Simulation summary

ωB97M-V//ωB97X-D3(BJ) gives the gas-phase dissociative electron attachment e⁻ + Hf(CH2Ph)Cl3 → Hf(CH2Ph)Cl2 + Cl⁻ (remark: not checked against measurements) a thermochemical onset at 0 K of 1.54 eV.

transition-state theory on optB88-vdW//r²SCAN+rVV10 (no better than guessing on published processes) gives the initial uptake of Mo(C6H6)2 after the inhibitor aniline (100 Pa; a layer with a one-molecule gap in each cell wherever it stays) on pristine Mo(110) compared with an amorphous Si3N4 surface carrying 4.3 NH2 and 4.3 NH groups per nm² (precursor partial pressure 10 Pa) (remark: r2SCAN+rVV10 missed its lab check on sticking probabilities; first steps on ideal surfaces, not a film's selectivity; one patch of a glass that a learned potential made; the limits are for a further step that takes 1 s or no time; the slab has a lower form; this approach missed its lab check on selectivity; uptake on Si3N4 may be too low) a lower bound on the base-10 logarithm of the uptake rate on Mo(110) relative to Si3N4 at 150 °C of 15.0, a lower bound on the base-10 logarithm of the uptake rate on Mo(110) relative to Si3N4 at 250 °C of 13.1, a lower bound on the base-10 logarithm of the uptake rate on Mo(110) relative to Si3N4 at 350 °C of 11.8, an upper limit of log10 of the uptake rate on Mo(110) over that on Si3N4 at 150 °C of 17.5, an upper limit of log10 of the uptake rate on Mo(110) over that on Si3N4 at 250 °C of 15.0 and an upper limit of log10 of the uptake rate on Mo(110) over that on Si3N4 at 350 °C of 13.3.

TASK on r²SCAN geometries predicts that InGaZnO4 (R3m) with Nb on 11.1% of the In sites (1.4×10²¹ cm⁻³) (crystal with Ga and Zn in separate layers, periodic array of neutral dopants, at the undoped r2SCAN lattice, site symmetry m, no spin-orbit coupling) (remark: not checked against measurements; another form is close in energy, and other methods may prefer it; dopant states pin the Fermi level, so the carrier count is an estimate) has a shift of the valence band maximum on doping, referenced to the host atomic cores of 0.018 eV, a valence-band-edge spectral weight after doping of 99 %, a VBM weight on Nb of 0.0 %, a minority-spin VBM minus majority-spin VBM of 0.001 eV, a ΔEC on doping (host-core aligned) of 0.003 eV and a spectral weight PKm(k) of the conduction band edge state of 74 %.

r²SCAN+SOC predicts that orthorhombic Ni3Sn2 (r2SCAN-relaxed structure, b < a < c) has a vF (Fermi-surface average) of 3.89 ×10⁵ m/s.

ωB97M-V//ωB97X-D3(BJ) gives the gas-phase ion-pair formation e⁻ + MeCpH → C6H7⁺ (SMILES [CH2]C1=CC=CC1) + H⁻ + e⁻ (parent molecule: 1-methylcyclopentadiene) (remark: not checked against measurements) a thermochemical onset at 0 K of 9.61 eV.

transition-state theory on HSE06-D3(BJ)//r²SCAN+rVV10 gives Mo(CO)6 adsorbed on a full inhibitor layer of trimethoxy(phenyl)silane (bound by SiPh(OMe)3 + H* → SiC8H11O2* + CH4O; 2.1 per nm²) on amorphous SiO2 with 4.1 OH per nm² (1.45 nm² cell) (remark: not checked against measurements; one patch of a glass that a learned potential made; the slab has a lower form; with estimated vibrations) an Arrhenius activation energy for molecular desorption (250 °C) of 0.57 eV, a log10 of the rate constant for non-dissociative desorption in s⁻¹ at 150 °C of 9.5, a log10 of the rate constant for non-dissociative desorption in s⁻¹ at 250 °C of 10.9 and a log10 of the rate constant for non-dissociative desorption in s⁻¹ at 350 °C of 11.8.

transition-state theory on r²SCAN+rVV10 gives H2 adsorbed on a full inhibitor layer of 1,2,4-triazole (bound by triazole + OH* → C2H2N3* + H2O; 2.7 per nm²) on amorphous Al2O3 with 7.2 OH/nm² (1.11 nm² periodic slab, gas held at 10 Pa) (remark: this method missed its lab check on layers' densities and losses; one patch of a glass that a learned potential made; the slab has a lower form) a lg θeq for molecular adsorption at 250 °C, with no reactions considered of -9.1.

LAK + defect scattering theory gives Ag on Ru's site in Ru in P63/mmc a Δρ0,avg/c in the dilute limit of 4.85 μΩ cm per at.%.

LC-ωPBE-D3(BJ)/SMD//B3LYP-D4 with no outer waters predicts that [Mn(H2O)6]²⁺ + C3H2O4²⁻ = [Mn(C3H2O4)(H2O)4] + 2 H2O (aqueous) (ligand, in any protonation state: malonate) (remark: the same calculation in ωB97M-V/SMD missed its lab check; the method's mean absolute error on like measurements is 8.8 log units) has a binding constant expressed as log10 K at 25 °C of 12.8.

r²SCAN+rVV10//rev-vdW-DF2 predicts that surface decomposition of SiClI2* to SiI2* + Cl* on the Si termination of tetragonal-phase WSi2(112) (remark: the same calculation in rev-vdW-DF2 missed its lab check; no saddle was found on the path) has an energy barrier of the proposed pathway from the adsorbed reactant of 0.20 eV.

r²SCAN + Landauer transport predicts that Al-site Mg in the Σ5 (310)/[001] symmetric tilt GB of RuAl with the CsCl structure (number of solute atoms per unit GB area = 3.55 nm⁻²) (remark: this method missed its lab check on pure metals' clean boundaries; may not be converged) has a RA_doped − RA_clean of 0.080 fΩ m², a specific resistance (resistance × area) of 2.47 fΩ m², a 1 − T̄ (T̄ = mean electron transmission probability) of 76.3 % and a Landauer–Büttiker conductance per unit area of 0.3090 ×10¹⁵ S/m².

LAK on r²SCAN geometries predicts that a Ga atom (bonded to 4 O; 2.98 Å from the defect) at an O vacancy (charge 0; the missing O was bonded to 2 Ga and 1 Zn; nearest metals Ga at 1.6 Å, Ga at 1.8 Å, Zn at 2.5 Å, Ga at 3.0 Å and Ga at 3.3 Å) in amorphous gallium zinc oxide with an atomic Ga:Zn ratio of 5:1 (remark: such values missed their lab check; a learned potential made the glass; the sign means little, as η is near 1) has a ⁷¹Ga quadrupole coupling constant (C_Q) of -15.6 MHz.

r²SCAN+rVV10+SOC predicts that Nb_Mo in free-standing monolayer 2H-MoS2 (remark: such values missed their lab check) has a (+/0) thermodynamic transition level above the valence band edge of -0.32 eV, a (+/0) thermodynamic transition level below the conduction band edge of 2.05 eV, a charge-state transition energy E(+1/0) on the absolute vacuum scale of -6.44 eV, a (0/−) thermodynamic transition level above the valence band edge of 0.50 eV, a (0/−) thermodynamic transition level below the conduction band edge of 1.23 eV and a charge-state transition energy E(0/-1) on the absolute vacuum scale of -5.62 eV.

binary-encounter-Bethe (BEB) theory on Hartree-Fock orbitals with an ωB97M-V threshold predicts that gaseous Rh(OMe) (name: methoxorhodium) (remark: not checked against measurements; Hartree-Fock's electronic state may differ from DFT's) has an electron-impact ionisation rate coefficient for Maxwellian electrons at kT = 2 eV of 4.2e-16 m³/s, an electron-impact ionisation rate coefficient for Maxwellian electrons at kT = 3 eV of 2.9e-15 m³/s, an electron-impact ionisation rate coefficient for Maxwellian electrons at kT = 5 eV of 1.6e-14 m³/s and an electron-impact ionisation rate coefficient for Maxwellian electrons at kT = 10 eV of 7.8e-14 m³/s.

LAK on r²SCAN geometries gives an In atom (bonded to 6 O; 3.34 Å from the defect) at an O vacancy (charge 0; the missing O was bonded to 2 Ga and 1 Zn; nearest metals Zn at 1.5 Å, Ga at 1.5 Å, Ga at 2.6 Å, In at 3.3 Å and In at 3.8 Å) in amorphous InGaZnO4 of low density (5.24 g/cm³) (remark: such values missed their lab check, which had only other elements; a learned potential made the glass; includes a lasting rearrangement of the glass) a nuclear quadrupole interaction constant C_Q(¹¹⁵In) of -316 MHz.

PBE0-D3(BJ)//ωB97X-D3(BJ) predicts that the gas-phase ion-pair formation e⁻ + Co(C2Me2)(CO)(NO) → Co(C2Me2)(NO)⁻ + CO⁺ + e⁻ (C2Me2: 2-butyne) (remark: not checked against measurements) has a thermochemical onset at 0 K of 14.39 eV.